Compound & Space group & Case & experiment & Method & Result \\
\hline
TiV$_{5}$ & Cmmm, no. 65 & - & - & DFT-HSE06 & lowest optical phonon at the zone centre (negative if imaginary) 86.43 cm⁻¹ \\
Cs3K2AuBi2 & R-3m & - & - & PET-OMat-S (machine-learned potential) & lowest optical phonon at the zone centre (negative if imaginary) 27.47 cm⁻¹ \\
Ta$_{3}$Co$_{2}$ & I4/mmm, no. 139 & - & - & EAM (force field) & lowest optical phonon at the zone centre (negative if imaginary) 83.94 cm⁻¹ \\
LiBGeO$_{4}$ & I-4, no. 82 & +1% equibiaxial strain in (110) & unstrained LiBGeO4 (I-4): refractive index 1.6857 (at 589 nm, middle principal value) & DFT-PBEsol & lowest optical phonon at the zone centre (negative if imaginary) 225.8 cm⁻¹; mean electronic relative permittivity 3.043; long-wavelength refractive index (mean over directions) 1.744 \\
TiTcPdAl & F-43m, no. 216 & - & - & vdW-DF2 & lowest optical phonon at the zone centre (negative if imaginary) 190.3 cm⁻¹ \\
ZrTe$_{3}$ & P4/nmm, no. 129 & - & - & MACE-MPA-0 (machine-learned potential) & lowest optical phonon at the zone centre (negative if imaginary) 16.08 cm⁻¹ \\
VMnGa & I4mm & - & - & DFT-PBEsol & lowest optical phonon at the zone centre (negative if imaginary) 186.4 cm⁻¹ \\
MgLi2SiSe4 & I-42m & - & - & PET-OMAD-S (machine-learned potential) & lowest optical phonon at the zone centre (negative if imaginary) 67.02 cm⁻¹ \\
Rh$_{4}$AgCu & Amm2, no. 38 & - & - & PET-OMat-S (machine-learned potential) & lowest optical phonon at the zone centre (negative if imaginary) 110.0 cm⁻¹ \\
Ni$_{2}$Au$_{2}$Sn$_{3}$ & Amm2, no. 38 & - & - & DFT-PBEsol & lowest optical phonon at the zone centre (negative if imaginary) 18.62 cm⁻¹ \\
Sr$_{2}$RhCdN & P4/mmm, no. 123 & - & - & WC & lowest optical phonon at the zone centre (negative if imaginary) 33.50 cm⁻¹ \\
LiNbFeSn & F-43m, no. 216 & - & - & optB86b-vdW & lowest optical phonon at the zone centre (negative if imaginary) 191.8 cm⁻¹ \\